First-principles data

Within r²SCAN+SOC, the (010) surface of BaMgF4 [Cmcm] (21.6 Å film) is found to have a specific surface energy of 0.3 J/m2.
The Zr_Ca defect in intermetallic Ca2Pd3AuAl4 [P-4m2] (substitution level 1/8) was studied in HSE06, where its density of states N(E) averaged over approximately EF ± 0.4 eV equals 0.432 states/eV per atom.
Ag4Cu5 [P3m1] was studied in SevenNet-l3i5 (machine-learned potential), where its bulk elastic modulus equals 113 GPa.
Within N12, intermetallic NbRh [P4/mmm] is found to have a density of states N(E) averaged over approximately EF ± 0.4 eV of 0.888 states/eV per atom.
Within BEEF-vdW, the Ag_Rh defect (next to 6 Sc and 2 Zr) in intermetallic Sc5ZrRh6 [C2/m] (substitution level 1/18) is found to have a density of states N(E) averaged over approximately EF ± 0.4 eV of 0.592 states/eV per atom.
intermetallic IrPt4Pd3 [C2/m] was studied in r²SCAN+D3(BJ)-ATM, where its density of states N(E) averaged over approximately EF ± 0.4 eV equals 1.390 states/eV per atom.
YHOSe [P21/m] was studied in SevenNet-l3i5+D3(BJ) (machine-learned potential), where its bulk elastic modulus equals 56 GPa.
A 2D sheet of In2Ga6Se7S [Cm] (2 monolayers) was studied in HISS (remark: doubtful), where its CBM depth below vacuum equals 3.6 eV.
intermetallic La9ScSn2 [P4/mmm] was studied in r²SCAN, where its a-axis length equals 5.057 angstrom and its c-axis length equals 15.38 angstrom.
Cs3ClBr2(10-10) [P-3m1] (d_slab = 4.3 Å) was studied in HISS, where its theoretical Eg (direct) equals 4.809 eV.
Cu3SiTe4 [I-42m] was studied in HSE06, where its density of states N(E) averaged over approximately EF ± 0.4 eV equals 0.393 states/eV per atom.
Within PBEsol, intermetallic CoSn4(110) [Ccce] (d_slab = 10.9 Å) is found to have an avg. NN distance rNN of 2.560 angstrom, an extent of the slab's atomic coordinates along the surface normal of 9.902 angstrom and a shortest interatomic distance of 2.536 angstrom.
cadmium tin sulfide (CdSnS2) [P63mc] was studied in r²SCAN, where its enthalpy of formation equals -0.5 eV per atom.
Li substituting for Au in La6Ir2CoAu [R3] (1 in 4) was studied in PBEsol, where its substitutional energy equals 1.6 eV.
intermetallic MgGa2(0001) [P63/mmc] (d_slab = 13.6 Å) was studied in HISS, where its vacuum work function equals 4.7 eV.
Within PET-OMat-S (machine-learned potential), the neutral V_Zn defect (site 3 of 4) in intermetallic Mg3IrZn8 [P3m1] (vs. pure elements, 36 atoms/cell) is found to have a formation energy E_f of 0.2 eV.
Within HSEsol, iron cobalt boride (Fe5Co3B4) [Cm] is found to have a density of states N(E) averaged over approximately EF ± 0.4 eV of 0.284 states/eV per atom, a spin polarisation near the Fermi level of -21.15 % and a maximum spin magnetic moment on a single atom of 3.034 μ_B.
Within HSE06, nickel gold arsenide (NiAu3As8) [R-3] is found to have a bulk elastic modulus of 109 GPa.
Within N12-SX, the (010) surface of YWB4 [Pbam] (11.6 Å film) (remark: doubtful: the k-mesh, or the interpolation on it, may be too coarse) is found to have a vacuum work function of 4.3 eV.
Within HSEsol, the (010) surface of Cd3O2S [Cc] (17.0 Å film) is found to have an ionization energy of 6.6 eV.
Within r²SCAN, a film, in (001) orientation, of zirconium manganese germanide (ZrMnGe) (thickness t ≈ 14 Å (ordered-cell indices), Ti substitution at the outermost Zr sites) is found to have a theoretical band gap of 0.0 eV.
The neutral V_S defect (3-fold site) in iron sulfide (Fe3S8) [R-3] (supercell size: 33 atoms) was studied in r²SCAN, where its density of states N(E) averaged over approximately EF ± 0.4 eV equals 0.286 states/eV per atom, its spin polarisation near the Fermi level equals -39.77 %, its total magnetic moment per cell equals 5.893 μ_B and its maximum spin magnetic moment on a single atom equals 0.800 μ_B.
A neutral Zr vacancy (next to 3 Si and 4 Zn) in Zr2ZnSi [Amm2] (28-atom cell) was studied in r²SCAN, where its density of states N(E) averaged over approximately EF ± 0.4 eV equals 0.638 states/eV per atom.
Within PBEsol+DMFT, Au substituting for Ni (next to 4 Co, 2 Fe, 2 Mn and 4 Ni) in MnFeCo2Ni4 [P-4m2] (1 in 16) is found to have a largest long-lived d-shell local moment in the paramagnetic state of 3.474 μ_B and a largest instantaneous d-shell moment m_inst of 3.649 μ_B.